DFT results

Si-Ge bond oxidation by H$_2$O$_2$ + F⁻ (aqueous, SiGe cluster model Si(GeH$_3$)$_3$-GeH$_3$), 3 additional explicit water molecules, 1 M preassociated etchant, stepwise oxidation; PBE0-D3(BJ)/SMD//B3LYP-D4 (remark: this method missed its lab check; the change with temperature is unreliable; ωB97M-V's barriers for Ge and SiGe are far above those from measured etch rates); log₁₀(k$_{TST}$/s⁻¹) per bond (80 °C, [preassociated etchant] = 1 M) -4.4